compound; symmetry; system; theory; electron affinity χ [eV]
YGaI₄ (yttrium gallium iodide); C2/m; two-dimensional crystal, 3-layer; LDA; 4.30
α-TeO2; P41212; (101) surface, 4.1 Å film; HISS; 3.23
MgTi₃O₆ (magnesium titanium oxide); R-3; (11-20) surface plane, 10.3 Å thick film; HSE06; 3.32
BeZn₄Se₃Te₂; Imm2; (100) surface plane, 6.1 Å thick film; LDA; 4.10